Simulation summary

According to PW91, YScTa2Ga4As4 (C222) (-1% uniaxial strain along [100]) has an average DOS within approximately ±0.4 eV of the Fermi level of 0.429 states/eV per atom.
At the RPBE level, monoclinic Pt2Ni6GeSi7 (No. 6) (at 10 GPa) shows an average DOS within approximately ±0.4 eV of the Fermi level of 0.281 states/eV per atom.
At the DFT (r2SCAN) level, CuIn5O8 (F-43m) (+0.5% uniaxial strain along [001]) shows an average DOS within approximately ±0.4 eV of the Fermi level of 0.205 states/eV per atom, an elastic strain energy of 0.093 meV/atom and an axial stress under uniaxial loading (tensile positive) of 0.492 GPa.
According to WC, rhombohedral Ti3Ta2Nb2N7 (No. 160) has an average DOS within approximately ±0.4 eV of the Fermi level of 0.433 states/eV per atom.
At the PBE+SOC level, rhombohedral antimony (remark: doubtful) shows an average DOS within approximately ±0.4 eV of the Fermi level of 0.164 states/eV per atom.
At the optB88-vdW level, monoclinic Ta3NbTi2C6 (No. 5) (at 10 GPa) shows an average DOS within approximately ±0.4 eV of the Fermi level of 0.308 states/eV per atom.
According to DFT (PBE), monoclinic HfZr5N6 (No. 8) has an average DOS within approximately ±0.4 eV of the Fermi level of 0.259 states/eV per atom.
According to SCAN, trigonal HfMo2N3 (No. 164) has an average DOS within approximately ±0.4 eV of the Fermi level of 0.353 states/eV per atom.
According to DFT (LDA), trigonal CrMoN2 (No. 156) (-3% uniaxial strain along [1-100], other dimensions held) has an average DOS within approximately ±0.4 eV of the Fermi level of 0.536 states/eV per atom.
According to DFT (PBE), trigonal Pb2Ge5Si5 (No. 156) has an average DOS within approximately ±0.4 eV of the Fermi level of 0.106 states/eV per atom.
According to DFT (PBE), PtS2 (Pa-3) has an average DOS within approximately ±0.4 eV of the Fermi level of 0.643 states/eV per atom.
According to DFT (PBEsol), rhombohedral HfTa2WC4 (No. 160) (-2% biaxial strain in the (0001) plane) has an average DOS within approximately ±0.4 eV of the Fermi level of 0.299 states/eV per atom, an elastic strain energy of 18.60 meV/atom and a direction-averaged in-plane stress σ_ip (positive for tension) of -13.64 GPa.
At the DFT (PBEsol) level, orthorhombic LiTiWO5 (No. 38) (-0.75% uniaxial strain along [001]) (remark: doubtful) shows an average DOS within approximately ±0.4 eV of the Fermi level of 0.302 states/eV per atom.
At the rev-vdW-DF2 level, trigonal SnCSi2Te8 (No. 156) shows an average DOS within approximately ±0.4 eV of the Fermi level of 0.780 states/eV per atom.
According to rSCAN, Ba2Ti2Fe2As4O (I4/mmm) (+2.4% biaxial strain in the (001) plane) (remark: doubtful) has an average DOS within approximately ±0.4 eV of the Fermi level of 0.636 states/eV per atom.
According to DFT (PBEsol), hexagonal RbAg4In6 (No. 187) (at 8 GPa) has an average DOS within approximately ±0.4 eV of the Fermi level of 0.295 states/eV per atom.